[RPBE//rev-vdW-DF2] splitting of adsorbed cyclo[CH(SiI)CHCHCHCH] into adsorbed Cp and adsorbed SiI on the Si-terminated (110) facet of Mo5Si3 (remark: not checked against measurements; a bond is so stretched that an adsorbate may be little more than its pieces): reaction energy with each species adsorbed separately = -0.04 eV
[PBE0-D3(BJ)/SMD//B3LYP-D4] aqueous Zr–N bond cleavage by H2O in Zr(OH)3-NHZr(OH)3 (oxidized Zr nitride surface cluster), hydrolysis in pure water, 3 additional explicit water molecules (remark: this method missed its lab check; the change with temperature is unreliable; rough, as its top isn't a saddle; the metal has fewer neighbors than in many solids, so may react far more easily than its film; the metal may hold too few waters; ωB97M-V's barriers on metals are below measured ones; forms with a further bridge, which can be much lower, were left out): lg(k/s⁻¹) per bond from Eyring theory in pure H2O at 80 °C = 6.0, lg(k/s⁻¹) per bond from Eyring theory in pure H2O at 160 °C = 7.1
[r2SCAN] a-InGaO (In:Ga = 1:2), Ga atom (bonded to 4 O; 3.62 Å from the defect) at interstitial H (charge +1; as a hydroxyl; nearest metals Ga at 2.4 Å, Ga at 2.5 Å, In at 3.0 Å, Ga at 3.2 Å and Ga at 3.3 Å) (remark: such values missed their lab check; a learned potential made the glass; includes a lasting rearrangement of the glass): NQCC C_Q for Ga-71 = 16.0 MHz, asymmetry parameter η of the electric field gradient tensor = 0.66
[r²SCAN+rVV10] bare AlN(10-10), etch step CF4(g) → CF2 (on 1 N) + 2 F (each on 1 Al), with the surface's Al-N formed, and Al-N parted (CF4 breaking its C-F bond), 0.93 nm² cell (remark: crowded by its periodic images): μ_⊥(products adsorbed) − μ_⊥(initial surface) per cell, positive toward the vacuum = -0.46 e Å
[r²SCAN on r²SCAN+rVV10 geometries] bare Mo(110), Hf atom (bonded to 4 O, and to Mo of the surface) of intact adsorbed Hf(OiPr)4, coverage 0.65 per nm²: Hf Bader charge (ground state) = 2.15 e, net Bader charge of the core-ionized hafnium atom, core-hole charge included = 1.83 e, extra electrons in the adsorbate's Bader volumes with the core hole relative to the ground state (overestimate of charge transfer) = 1.16
[r²SCAN+rVV10] α-cristobalite SiO2(101) with a single-silanol density of 4.9 nm⁻², band of the O-H stretch of hydrogen-bonded OH bonded to Si (one mode per cell) at the reacting site after the step O-H* + Ir(EtCp)(cod) → O-Ir(cod)* + EtCpH (cod = 1,5-cyclooctadiene), 1.6 nm² surface cell (remark: such values missed their lab check in r2SCAN+rVV10; the product may have lower forms; rough for a hydrogen-bonded group): Morse-estimated fundamental ν_01 = 3298 1/cm
[r2SCAN] amorphous In-Ga-Zn oxide (In:Ga:Zn = 1:4:1), O atom (bonded to 1 In and 2 Ga at 1.89 to 2.10 Å), defect-free, quenched sample 4 (remark: such values missed their lab check; a learned potential made the glass): C_Q(¹⁷O) = 4.30 MHz, asymmetry parameter η of the electric field gradient tensor = 0.66
[rev-vdW-DF2] SiH2Cl2* → SiH2Cl* + Cl* step on Si-terminated NiSi2(111) at a PF3 precoverage of 1.7 nm⁻², supercell area of 1.15 nm² (remark: this method missed its lab check on clean surfaces' barriers; an adsorbed state may be short-lived; only an estimate, as no saddle converged): E_a from the adsorbed reactant = 0.50 eV, reverse E_a relative to isolated adsorbed products = 1.53 eV
[r2SCAN] amorphous InGaZnO4 of low density (5.24 g/cm³), In atom (bonded to 5 O; to 6 O without the defect; 2.87 Å from the defect) at an O vacancy with one H 3.9 Å away (charge -1; as H on metal; the missing O was bonded to 2 In and 1 Ga; the metals nearest to the vacant site are In at 1.6 Å, In at 2.0 Å, In at 2.9 Å, In at 3.5 Å and Ga at 3.5 Å) (remark: not checked against measurements; a learned potential made the glass; metals trap two of the electrons, and in HSE06 such forms are almost never as stable as charge +1; without the cell's charged background, about 0.2 eV higher per unit of positive charge; with the core hole its sign may differ): initial-state In 1s core-level binding energy shift relative to the In average in the defect-free film = 0.56 eV, initial-state indium 1s core-electron binding energy minus that of the same atom without the defect = 0.55 eV
[r²SCAN molecular dynamics] initially bare W(110), after adding 14.2 F per nm², one impact of a neutral 25 eV Ar atom, incident along the normal, aimed at a point 0.1 Å from the middle of the widest gap between the top atoms, on a line that passes 1.92 Å from F 1.6 Å above the top and 1.74 Å from F 1.2 Å above the top, slab at 0 K (remark: one trajectory, not a mean): largest depth attained by Ar along the inward normal from the uppermost host atom (negative above it) = -1.17 angstrom, projectile–F d_min over the whole run = 1.95 angstrom, projectile–W d_min over the whole run = 1.66 angstrom, max. recoil KE of any W slab atom = 5.95 eV, max. recoil KE of any F slab atom = 2.08 eV
[PBEsol on HSE06 geometries] alpha-Al2O3 (space group R-3c), Ca on Al's site next to Zr on Al's site, charge -1, spin 1/2, about C3 symmetry, nucleus: Al with 6 O at 1.81 to 2.00 Å, 2.89 Å from the atom with the most spin, mean of 3 alike: ²⁷Al quadrupolar coupling constant = 4.43 MHz, net spin within the atom's Voronoi cell = 0.003 electrons
[PBEsol] otherwise H-covered Ge(001)-2×1, band of the twist of BH2 bonded to two Ge (mixed with the wag of H bonded to B and Ge; one mode per cell) at the reacting site after the step B2H6(g) → BH3* + BH3(g) (at the two atoms of one dimer (bare Ge and bare Ge)), 2.6 nm² cell (remark: not checked against measurements; the product may have lower forms): surface-normal component of the infrared intensity per cell = 0.0 km/mol